First-principles data

TiZn intermetallic (P4/mmm, no. 123), (1 0 1) face, 18.0 Å slab; PBEsol; work function φ: 4.41 eV
ordered In0.75Ga0.25P0.5Sb0.5 (Pm, no. 6), neutral V_Sb center (next to 1 Ga and 3 In), 32-site supercell, all Δμ = 0 relative to the elemental phases; r²SCAN+D3(BJ)+SOC (remark: doubtful: it includes the strain energy of another functional's geometry); ΔE_f: 1.35 eV
FeNiGa2 (P4/mmm), Si substituting for Ga, 1 in 16; HSE06; electronic DOS in a window of about ±0.4 eV centered on the Fermi energy: 0.218 states/eV per atom
As2Ga3P (C2221, no. 20), neutral P_As center (site 2 of 2), 24-site supercell, all Δμ = 0 relative to the elemental phases; r²SCAN+D3(BJ) (remark: doubtful: it includes the strain energy of another functional's geometry); ΔE_f: -0.07 eV
ordered InAs0.4Sb0.6 (1 1 0) surface (C2/m, no. 12), 7.8 Å slab; HSE06 (remark: doubtful: the cells may differ in a second way, such as a distortion that only some of them made, so their differences needn't come from the stated change); electronic DOS in a window of about ±0.2 eV centered on the Fermi energy: 0.141 states/eV per atom
L12 Pt3Ag (Pm-3m), (311) surface, 3.6 Å film; PBEsol (remark: doubtful); electronic DOS in a window of about ±0.2 eV centered on the Fermi energy: 1.330 states/eV per atom
Al2As4Ga5Sb3 (Cm, no. 8); HSE06; theoretical widest band gap in the vicinity of the Fermi level: 0.276 eV; theoretical energy separation between the highest filled and lowest empty states: 0.276 eV
PSb (P-1, no. 2), neutral P_Sb center, cell size N_atoms = 36; r²SCAN+D3(BJ) (remark: doubtful: the result may have an error that comes from the set-up or the analysis); average outward movement of the atoms coordinating the defect site: -0.188 Å
ordered MgHf0.25Zr0.75RhGa (P-43m, no. 215); r²SCAN (remark: doubtful: the k-mesh, or the interpolation on it, may be too coarse); 589 nm reflectivity: 44.31 %; index of refraction at 589 nm: 3.027; extinction coefficient κ (λ = 589 nm): 2.350
calcium rhodium phosphide (CaRhP) (I41md, no. 109), (1 1 0) face, 10.2 Å slab; r²SCAN+SOC (remark: doubtful: it includes the strain energy of another functional's geometry); surface energy per unit area: 1.12 J/m2
NbCoAl5 intermetallic (P4/mmm, no. 123), Fe_Co center, 1 in every 4 substituted; MS-B86bl; substitutional energy: 0.53 eV
VPd2Cu intermetallic (Cmmm, no. 65); PET-MAD-S 1.6 (machine-learned potential); atomic volume: 13.7 Å^3/atom